Computed values

Ag substituting for Ga in cubic GaAs (charge -1, spin 1/2, about C1 symmetry, nucleus: As with 3 Ga at 2.42 to 2.44 Å and 1 Ag at 2.55 Å, with the most spin) was studied in r²SCAN on HSE06 geometries (remark: sensitive to the k-mesh; the isotropic part lacks core polarization; in a test radical the isotropic part was over 25% off the all-electron value), where its Fermi contact hyperfine constant of ⁷⁵As equals 134 MHz and its ⁷⁵As anisotropic hyperfine constant b (A∥ = a + 2b) equals 92.3 MHz.